Calculated properties

Compound; Symmetry; Case; Functional; Remark; Defect formation energy [eV]
RuCoAl2; Fm-3m; neutral Al vacancy, 32-atom cell, from the pure elements; GGA-PBEsol; -; 4.42
InGaSbBi; R3m; neutral Sb vacancy, 28-atom cell, from the pure elements; PW91; doubtful: it includes the strain energy of another functional's geometry; 0.93
tetragonal TiCuAl2; P4/mmm; neutral vacant titanium site, 32 atoms per supercell, pure elements as reference; GGA-PBEsol; -; 1.93
half-Heusler ScPdSb; -; neutral copper interstitial defect, 24 atoms per supercell, pure elements as reference; r²SCAN; -; 1.46
trigonal InGaAlSb3; P3m1; neutral vacant antimony site (next to 1 Al and 3 In), 24 atoms per supercell, pure elements as reference; GGA-PBE; doubtful: the cell isn't fully relaxed; 2.09
Ni3Al5; C2/m; neutral Ni vacancy (site 1 of 2), 32-atom cell, Al-rich; PET-OMAD-S (machine-learned potential); -; 1.04
orthorhombic ordered Ge0.5Si0.5O2; Pmmm; neutral vacant germanium site (site 1 of 2), 36 atoms per supercell, pure elements as reference; PET-OMat-S (machine-learned potential); -; 10.27
GaTe (gallium monotelluride); -; neutral tellurium antisite on the gallium site in a sheet, +2.4% in-plane biaxial strain, 36-atom supercell, Te-rich conditions; LDA; doubtful: it includes the strain energy of another functional's geometry; 1.62
trigonal Ga3PAs2; P3m1; neutral vacant phosphorus site, 24 atoms per supercell, pure elements as reference; MACE-MPA-0+D3(BJ) (machine-learned potential); -; 2.68
tetragonal BaHfFe2Si2; P4mm; neutral vacant iron site, 24 atoms per supercell, pure elements as reference; GGA-PBE; -; 1.41
trigonal Si6Ge5Sn; P3m1; neutral vacant silicon site (site 4 of 6), 36 atoms per supercell, pure elements as reference; GGA-PBE; -; 2.60
monoclinic Si2GeN4; P21/m; neutral vacant silicon site (site 2 of 2), 28 atoms per supercell, pure elements as reference; PET-OMat-S (machine-learned potential); -; 11.28
tetragonal Cs2PdCl4 (caesium tetrachloropalladate(II)); P4/mmm; neutral vacant palladium site, 28 atoms per supercell, pure elements as reference; GGA-PBE; doubtful: it includes the strain energy of another functional's geometry; 3.41
AgAl5S8; F-43m; neutral S vacancy (next to 4 Al), 28-atom cell, from the pure elements; GGA-PBEsol; doubtful: it includes the strain energy of another functional's geometry; 3.68
Cu3Au-type HfRh3; -; neutral hydrogen interstitial defect, 32-atom cell, Rh-rich growth conditions; WC; doubtful: it includes the strain energy of another functional's geometry; -0.86
α-cristobalite germanium(IV) oxide; -; neutral native oxygen interstitial, 24-atom cell, Ge-rich growth conditions; LDA; doubtful: it includes the strain energy of another functional's geometry; 3.56